1. Ga2InAlSb4 (#6), +1.6% biaxial strain in the (001) plane: rSCAN (remark: doubtful: so small a gap may close between the k-points) calculated band gap 0.1 eV